Compound  Space group  Functional  Remark  Result
monoclinic W17O47  No. 10  r2SCAN+U  the magnetic order is undecided  largest local moment 0.62 μB; μ_0M_s 0.02 T; spin polarization ratio at the Fermi energy (absolute value) 7 %; energy change from FM to the most stable non-FM ordering -5 meV per magnetic atom
Ti2Cr2C3  C2/m  DFT-r2SCAN  -  largest local moment 1.11 μB; μ_0M_s 0.00 T; spin polarization ratio at the Fermi energy (absolute value) 0.00 %; energy change from FM to the most stable non-FM ordering -30 meV per magnetic atom
tetragonal Ba4Mg  No. 139  r2SCAN+rVV10  -  largest local moment 0.22 μB; μ_0M_s 0.00 T; spin polarization ratio at the Fermi energy (absolute value) 0.00 %; energy change from FM to the most stable non-FM ordering -8 meV per magnetic atom
monoclinic Co3PdO6  No. 10  DFT-r2SCAN  -  largest local moment 2.52 μB; μ_0M_s 0.00 T; energy change from FM to the most stable non-FM ordering -54 meV per magnetic atom
HfCrAl  Amm2  DFT-r2SCAN  -  largest local moment 2.92 μB; μ_0M_s 0.27 T; spin polarization ratio at the Fermi energy (absolute value) 6 %
Fe3Ag  Pm-3m  DFT-r2SCAN  -  largest local moment 3.00 μB; μ_0M_s 1.87 T; spin polarization ratio at the Fermi energy (absolute value) 74 %; energy change from FM to the most stable non-FM ordering 114 meV per magnetic atom
L11 NiCu  -  DFT-r2SCAN  the magnetic order is undecided  largest local moment 0.45 μB; μ_0M_s 0.00 T; spin polarization ratio at the Fermi energy (absolute value) 0.00 %; energy change from FM to the most stable non-FM ordering -3 meV per magnetic atom
tetragonal BiU2ON  No. 119  DFT-r2SCAN  -  largest local moment 1.72 μB; μ_0M_s 0.47 T; spin polarization ratio at the Fermi energy (absolute value) 88 %; energy change from FM to the most stable non-FM ordering 18 meV per magnetic atom